| Formula | Symmetry | System | Functional | Remark | Result |
|---|---|---|---|---|---|
| Al4CaSrSi4 | P2/m | -3% (001) biaxial strain, out-of-plane dimension fixed | RPBE | doubtful | density of electronic states g(E) within roughly 0.2 eV on either side of the Fermi level 0.091 states/eV per atom |
| MnFe | Pm-3m | - | LDA | - | θD^el 551.6 K |